the Zr₂₄O₇N₂₀(0001) surface (#162) was studied in r²SCAN, where its E_vac − EF equals 4.40 eV.
the Pb₂Sc(101̄3) surface (#180) was studied in r²SCAN, where its E_vac − EF equals 3.90 eV.
the Zn₂CuNi(010) surface (#59) (without spin polarization) was studied in r²SCAN, where its E_vac − EF equals 4.83 eV.
Within r²SCAN, the (101) surface of LaMg8 (I4/mmm) is found to have an E_vac − EF of 3.65 eV.
Within r²SCAN, the Ni₄TbB(101̄1) surface (#191) (without spin polarization) is found to have an E_vac − EF of 3.75 eV.
the Y₂Ge₅(113) surface (#59) was studied in r²SCAN, where its E_vac − EF equals 3.97 eV.
The (102) surface of ZrAgH (P4/nmm) was studied in r²SCAN, where its E_vac − EF equals 4.06 eV.
the Ir₂Si(111) surface (#10) was studied in r²SCAN, where its E_vac − EF equals 5.15 eV.
The (103) surface of W3Si4 (I4/mmm) was studied in r²SCAN, where its E_vac − EF equals 4.98 eV.
Within r2SCAN+rVV10, the iridium disulfide(001) surface (#62) is found to have an E_vac − EF of 6.00 eV.
The (110) surface of Heusler Rh2MnSn (Fm-3m) was studied in r²SCAN, where its E_vac − EF equals 4.59 eV.
The (11-22) surface of SrWN2 (P63/mmc) was studied in r²SCAN, where its E_vac − EF equals 2.67 eV.